- Ga2TeSe, freestanding sheet, -1% in-plane uniaxial strain perpendicular to the shortest lattice vector: HSE06@PBE (remark: doubtful) electron affinity (EA) 3.9 eV
- SbI3, freestanding sheet, isotropic in-plane strain of -1.6%: LDA electron affinity (EA) 3.8 eV
- GeTe, sheet, +1.5% biaxial strain in its plane: PBEsol electron affinity (EA) 3.5 eV
- GeBi2Te4, freestanding sheet: PBE (remark: doubtful) electron affinity (EA) 4.3 eV